Simulation summary

crystal & symmetry & functional & result & observed \\
\hline
Lu₂PtI₂ & R-3m, No. 166 & r2SCAN+rVV10 & calculated density 8.78 g cm⁻³; formation energy ΔEcp relative to the most competing phases 51 meV per atom; cohesion energy 4.95 eV atom⁻¹; density of states at the Fermi level 0.24 per eV per atom & - \\
orthorhombic SrSnO₃ & Pnma, No. 62 & r²SCAN & calculated density 6.37 g cm⁻³; formation energy ΔEcp relative to the most competing phases -39 meV per atom; cohesion energy 5.20 eV atom⁻¹ & density 6.56 g/cm³ (orthorhombic, powder, X-ray density) \\
elpasolite K₂NaAlH₆ & - & r2SCAN+rVV10 & calculated density 1.74 g cm⁻³; formation energy ΔEcp relative to the most competing phases -38 meV per atom; cohesion energy 2.43 eV atom⁻¹ & - \\
MoO3 & C2221 & r2SCAN+D4 & calculated density 3.62 g cm⁻³; formation energy ΔEcp relative to the most competing phases 104 meV per atom & MoO3 (orthorhombic, Pnma): density 4.692 g/cm³ \\
Pd₂AgCd & I4/mmm, No. 139 & r²SCAN & calculated density 10.92 g cm⁻³; formation energy ΔEcp relative to the most competing phases -10 meV per atom; cohesion energy 3.34 eV atom⁻¹; density of states at the Fermi level 0.22 per eV per atom & - \\
KLi₂F₃ & P-62m, No. 189 & r2SCAN+rVV10 & calculated density 1.98 g cm⁻³; formation energy ΔEcp relative to the most competing phases 136 meV per atom; cohesion energy 4.12 eV atom⁻¹ & - \\
CsHgSb & P2₁3, No. 198 & PBEsol & calculated density 6.52 g cm⁻³ & - \\
KNb₃S₆ & P6₃22, No. 182 & r²SCAN & calculated density 3.50 g cm⁻³; formation energy ΔEcp relative to the most competing phases -19 meV per atom; cohesion energy 5.19 eV atom⁻¹; density of states at the Fermi level 0.53 per eV per atom & - \\
Li₂HgCl₄ & I-42m, No. 121 & r2SCAN+rVV10 & calculated density 3.57 g cm⁻³; formation energy ΔEcp relative to the most competing phases 55 meV per atom; cohesion energy 2.84 eV atom⁻¹ & - \\
LiSiON & Pnma, No. 62 & r²SCAN & calculated density 2.77 g cm⁻³; formation energy ΔEcp relative to the most competing phases 48 meV per atom; cohesion energy 5.46 eV atom⁻¹ & - \\
ZnZrNI₃ & Pmmn, No. 59 & r2SCAN+rVV10 & calculated density 5.16 g cm⁻³; formation energy ΔEcp relative to the most competing phases 21 meV per atom; cohesion energy 3.93 eV atom⁻¹ & - \\
TaOICl & C2/m, No. 12 & r2SCAN+rVV10 & calculated density 6.24 g cm⁻³; formation energy ΔEcp relative to the most competing phases 14 meV per atom; cohesion energy 5.30 eV atom⁻¹ & - \\
CaIn₂As₂ & P6₃/mmc, No. 194 & r2SCAN+rVV10 & calculated density 5.27 g cm⁻³; formation energy ΔEcp relative to the most competing phases -52 meV per atom; cohesion energy 3.50 eV atom⁻¹ & - \\
LiPd₂In & I4/mmm, No. 139 & r²SCAN & calculated density 8.96 g cm⁻³; cohesion energy 3.68 eV atom⁻¹; density of states at the Fermi level 0.226 per eV per atom & - \\
LaBi₃O₄S₂ & Amm2, No. 38 & r²SCAN & calculated density 8.16 g cm⁻³; cohesion energy 4.45 eV atom⁻¹ & - \\
PbSe2 & I4/mcm & r²SCAN & calculated density 7.41 g cm⁻³; formation energy ΔEcp relative to the most competing phases 43 meV per atom; cohesion energy 3.03 eV atom⁻¹ & - \\
MnGeS2 & P4/mmm & r2SCAN+rVV10 & calculated density 4.40 g cm⁻³; formation energy ΔEcp relative to the most competing phases 95 meV per atom; cohesion energy 4.04 eV atom⁻¹; density of states at the Fermi level 0.00 per eV per atom & - \\
RbKSn4 & Cm & r²SCAN & calculated density 4.69 g cm⁻³; formation energy ΔEcp relative to the most competing phases 22 meV per atom; cohesion energy 2.69 eV atom⁻¹; density of states at the Fermi level 0.06 per eV per atom & - \\
CsLa(CN₂)₂ & R-3m, No. 166 & r²SCAN & calculated density 3.66 g cm⁻³; formation energy ΔEcp relative to the most competing phases 77 meV per atom; cohesion energy 5.61 eV atom⁻¹ & - \\
ScInSi2Se6 & R3 & r2SCAN+rVV10 & calculated density 4.64 g cm⁻³; formation energy ΔEcp relative to the most competing phases 7 meV per atom; cohesion energy 4.18 eV atom⁻¹ & - \\
RhBe₂ & I4/mmm, No. 139 & PBE & calculated density 6.71 g cm⁻³; formation energy ΔEcp relative to the most competing phases -12 meV per atom; cohesion energy 4.90 eV atom⁻¹; density of states at the Fermi level 0.20 per eV per atom & RhBe2 (phase not stated): density 6.775 g/cm³ (X-ray density) \\
PbThTe & P4/nmm, No. 129 & r2SCAN+rVV10 & calculated density 10.30 g cm⁻³; cohesion energy 5.03 eV atom⁻¹; density of states at the Fermi level 0.27 per eV per atom & - \\
La₂MgTiO₆ & P2₁/m, No. 11 & PBEsol & calculated density 6.12 g cm⁻³ & - \\
KNb₂Cl₁₁ & P-1, No. 2 & r2SCAN+rVV10 & calculated density 2.76 g cm⁻³; formation energy ΔEcp relative to the most competing phases 1 meV per atom; cohesion energy 3.77 eV atom⁻¹ & - \\